Computed values

We ran r2SCAN meta-GGA on Y5Co5Ga (Cmcm) and found that its formation energy is -0.20 eV per atom.
We ran r2SCAN meta-GGA on Ag2PdF5 (C2/c) and found that its elongation of the equilibrium shape is 1.105, its flatness of the equilibrium shape is 1.12, its share of the equilibrium shape on its main form of face is 48 %, its mean surface energy of the equilibrium shape is 0.33 J/m² and its formation energy of a 5 nm particle is -1.332 eV per atom.
We ran RPBE on a (01-12)-oriented surface of Ti8C3N (R-3m) (slab: large) and found that its adsorption energy of Cl by RPBE is -2.464 eV.
When a (01-12)-oriented surface of delafossite-type NdCuO2 is calculated with HSE06, as a correction to r²SCAN (remark: 4f levels left out), the electron affinity by HSE06 is 1.67 eV and the ionisation energy by HSE06 at the most stable face is 5.44 eV.
When a (0 0 1)-oriented surface of Sc2Mg2Co (I4/mmm) is calculated with r2SCAN meta-GGA (remark: on (001), nearest to Mg), the barrier to splitting gaseous H2 in r2SCAN is 0.89 eV and the transition-state energy for splitting H2 in r2SCAN is 0.89 eV.
We ran r²SCAN+rVV10 on α-Cu(H2PO2)2 (remark: the magnetic order is undecided) and found that its largest atomic moment is 0.72 μB, its magnetisation is 0.10 T and its lead of parallel spins over the best other order is 0.0 meV per magnetic atom.
We ran r2SCAN meta-GGA on La3Ni2Ga2 (Pbcm) and found that its density is 7.14 g/cm³, its energy above competing phases is 9 meV/atom, its cohesive energy is 4.36 eV/atom and its states at Fermi level is 0.66 per eV per atom.
We ran HSEsol on NaTl7Sn8P8S32 (P1) and found that its formation energy is -0.46 eV per atom.
When Bi2AsS2 (P-1) (atoms: as cut) is calculated with G0W0@r²SCAN, the calculated band gap by G0W0 is 1.00 eV.
We ran r2SCAN meta-GGA on a (0001)-oriented surface of Li2AgIn2 (R-3m) and found that its surface energy is 0.50 J/m².
We ran r2SCAN meta-GGA on Ca2AlTiSi2O9F (P1) and found that its net magnetic moment is 0.00 μB per atom.
When ErCoC2 (Amm2) is calculated with r2SCAN meta-GGA (remark: 4f moments left out), the net magnetic moment is 0.00 μB per atom.
We ran the study of adsorption in HSE06 (starting from r²SCAN's structures) on a (1 1 1)-oriented surface of Hf3Al3C (Fd-3m) and found that its adsorption energy of H by HSE06 is -1.52 eV.
We ran r2SCAN meta-GGA on AlV3O9 (C2/c) and found that its electronic permittivity by r2SCAN is 3.71.
We ran r²SCAN+rVV10 on NaCd2InTe4 (I-42m) and found that its density is 5.03 g/cm³, its energy above competing phases is 27 meV/atom and its cohesive energy is 2.65 eV/atom.
When Pd2SbTe (P-6m2) is calculated with r2SCAN meta-GGA, the volume is 21.3 Å³ per atom.
When Pb7ZnGa16Te16Se16 (P1) is calculated with HSEsol, the density is 6.14 g/cm³ and the energy above competing phases is 47 meV/atom.
We ran r2SCAN meta-GGA on HfTaGe (Pnma) and found that its volume is 18.1 Å³ per atom.
When Sc5S7 (C2/m) is calculated with r²SCAN+rVV10, the calculated band gap is 0.00 eV.
We ran r2SCAN meta-GGA on a (1 1 0)-oriented surface of Sc2ZrAg (Fm-3m) and found that its surface energy is 1.23 J/m².
We ran r2SCAN meta-GGA on a (0 0 1)-oriented surface of β-BiNbO4 and found that its ionization potential is 7.05 eV.
When BaLa2ZnO5 (I4/mcm) is calculated with r²SCAN+U, at the ground state's structure, the estimated depth of Ce³⁺'s 5d level below the conduction band is 0.12 eV.
When a (2 1 0)-oriented surface of FeB-type ZrGe (slab: large) is calculated with r2SCAN meta-GGA, the adsorption energy of H by r2SCAN is -0.11 eV, the adsorption energy of OH by r2SCAN is -1.14 eV and the adsorption energy of H less that of OH by r2SCAN is 1.03 eV.
When LiGdCu4 (F-43m) is calculated with r2SCAN meta-GGA, the density is 7.72 g/cm³, the energy above competing phases is -13 meV/atom, the cohesive energy is 3.69 eV/atom and the states at Fermi level is 0.57 per eV per atom.